Calculated properties

Nb5Fe (P4/mmm), osmium substituting for iron (Os_Fe), 1 in 4 by r²SCAN -> DOS near E_F (about ±0.4 eV) 0.970 states/eV per atom, degree of spin polarisation around E_F 5.59 %, total spin moment per cell 1.661 μB, largest on-site spin moment 2.179 μB
TiRu2RhAl2 (P4mm) by LDA -> DOS near E_F (about ±0.4 eV) 0.404 states/eV per atom
Sr3LaPt8 (Cm) by r2SCAN+D3(BJ)-ATM+SOC -> DOS near E_F (about ±0.4 eV) 0.567 states/eV per atom
Hf3TiSe6Te2 (P2/m) by LDA -> DOS near E_F (about ±0.4 eV) 0.316 states/eV per atom
Co6NiCu3 (P3m1) by r2SCAN+rVV10 -> DOS near E_F (about ±0.4 eV) 0.718 states/eV per atom, degree of spin polarisation around E_F -61.27 %, largest on-site spin moment 1.895 μB
Pd13Tl9 (P-3m1), neutral vacant thallium site (Va_Tl) (site 2 of 3), 44-atom cell by r²SCAN -> DOS near E_F (about ±0.4 eV) 0.376 states/eV per atom
Pt5AlSn (P4/mmm) by vdW-DF-cx -> DOS near E_F (about ±0.4 eV) 0.516 states/eV per atom
Mg6In8Ga (R-3), neutral native indium interstitial (In_i), 30-atom cell by HSE06 -> DOS near E_F (about ±0.4 eV) 0.351 states/eV per atom
V4SiSb2 (I4/mcm) by WC -> DOS near E_F (about ±0.4 eV) 0.878 states/eV per atom
Hf4CN (Cmmm), tungsten substituting for hafnium (W_Hf) (next to 2 C and 1 N), 1 in 16 by mBEEF -> DOS near E_F (about ±0.4 eV) 0.434 states/eV per atom
Pd5Au (C2/m), neutral interstitial carbon (C_i), 36-atom cell by HSE06 -> DOS near E_F (about ±0.4 eV) 0.947 states/eV per atom
ZrRuSi (Cc) by rMS-RPBEl -> DOS near E_F (about ±0.4 eV) 0.395 states/eV per atom
Ba2GaSn6 (Fm-3m) by PBEsol -> DOS near E_F (about ±0.4 eV) 0.529 states/eV per atom
Pd12Ag3Cu (P4/mmm), neutral vacant silver site (Va_Ag) (site 1 of 2), 32-atom cell by PBEsol -> DOS near E_F (about ±0.4 eV) 1.010 states/eV per atom
EuSeS (Cm) by PBEsol -> DOS near E_F (about ±0.4 eV) 1.586 states/eV per atom, degree of spin polarisation around E_F 90.48 %, largest on-site spin moment 6.271 μB, formation energy referenced to the Immm phases of EuSe2 and EuS2 14.73 meV atom⁻¹
LaY2PS2 (P1) by N12 -> DOS near E_F (about ±0.4 eV) 0.450 states/eV per atom
Zr3Te2 (I4/mmm) by HSE06+D3(BJ) -> DOS near E_F (about ±0.4 eV) 0.422 states/eV per atom
pentaniobium trisilicide (Fmmm), gallium substituting for niobium (Ga_Nb) (site 1 of 3), 1 in 20 by HSE06 -> DOS near E_F (about ±0.4 eV) 0.314 states/eV per atom
YTi2Pd9 (P4/mmm), neutral yttrium-on-palladium antisite (Y_Pd) (site 3 of 4), 24-atom cell by HISS -> DOS near E_F (about ±0.4 eV) 0.328 states/eV per atom
MgRu6As4 (P-6m2), neutral magnesium-on-ruthenium antisite (Mg_Ru) (4-fold site), 33-atom cell by HSE06 -> DOS near E_F (about ±0.4 eV) 0.356 states/eV per atom
Pd2AgSe4 (Fd-3m), neutral vacant selenium site (Va_Se), 56-atom cell by optB88-vdW -> DOS near E_F (about ±0.4 eV) 0.478 states/eV per atom
Y3AlN (110) surface (Cmcm), 13.6 Å film by HSEsol -> DOS near E_F (about ±0.4 eV) 0.555 states/eV per atom
In6GaBi (P4/mmm), neutral bismuth-on-gallium antisite (Bi_Ga), 32-atom cell by PBEsol -> DOS near E_F (about ±0.4 eV) 0.488 states/eV per atom
La4Ga3Sn (Pmm2) by r2SCAN+D3(BJ)-ATM -> DOS near E_F (about ±0.4 eV) 0.856 states/eV per atom
ThSiSe (I4/mmm), Sb substituting for Si, 1 in 10 by r2SCAN+rVV10 -> DOS near E_F (about ±0.4 eV) 0.203 states/eV per atom
W3VS4Se4 (P3m1), neutral vacant sulfur site (Va_S) (site 2 of 4), 36-atom cell by r2SCAN+D3(BJ) -> DOS near E_F (about ±0.4 eV) 0.091 states/eV per atom, degree of spin polarisation around E_F 18.05 %, total spin moment per cell 4.955 μB, largest on-site spin moment 1.624 μB
NbRh (P4/mmm), tantalum substituting for rhodium (Ta_Rh), 1 in 16 by PBEsol -> DOS near E_F (about ±0.4 eV) 0.803 states/eV per atom
CaMo6S8 (R-3) by SCAN+rVV10 -> DOS near E_F (about ±0.4 eV) 0.512 states/eV per atom
Au2Ag5Al (Pbam), neutral aluminum-on-silver antisite (Al_Ag) (site 1 of 3), 32-atom cell by HSE06 -> DOS near E_F (about ±0.4 eV) 0.248 states/eV per atom
TiNi2Te3 (P21/m) by LDA -> DOS near E_F (about ±0.4 eV) 0.810 states/eV per atom
hP12-tungsten diboride, fluorine substituting for boron (F_B) (site 3 of 3), 1 in 32 by PBEsol -> DOS near E_F (about ±0.4 eV) 0.260 states/eV per atom
SrLaTi2O6 (Pmn21), neutral strontium-on-lanthanum antisite (Sr_La), 40-atom cell by vdW-DF -> DOS near E_F (about ±0.4 eV) 0.253 states/eV per atom